DFT results

Compound & Space group & System & Theory & Remark & Result & lab value \\
\hline
SnBiSbS4 & - & nanosheet, 2L, θ = 180°, S atop S & DFT (LDA) & doubtful & VBM depth below vacuum 5.94 eV & - \\
WTe2 & - & nanosheet, parallel bilayer, Te-on-Te stacking & rev-vdW-DF2 & - & theoretical minimum direct energy gap 1.099 eV & - \\
TaNb5C3N3 & P31m & 1 + 1 superlattice & rSCAN & - & near-Fermi-level density of states (DOS, window half-width ≈ 0.4 eV) 0.393 states/eV per atom & - \\
K2Pb2PSb & P3m1 & - & DFT (PBE) & - & formation energy per atom -0.28 eV per atom & - \\
CsVI3 & P6_3/mmc, #194 & - & r2SCAN+rVV10 & - & largest atomic spin magnetic moment 2.654 μ_B & ordered moment 1.6 μB (CsNiCl3 type, for V, extrapolated to 0 K) \\
SnPbCSi & Pmm2, #25 & 1/1 SL & PET-OMAD-S (machine-learned potential) & - & Debye temperature from elastic constants 245.7 K & - \\
GaSe & - & nanosheet & hybrid DFT (HSE06) & - & theoretical bandgap 2.95 eV & - \\
Ti6AlInC2 & Pmma & 2 + 2 superlattice & DFT (PBEsol) & - & atomic volume 14.5 Å3/atom & - \\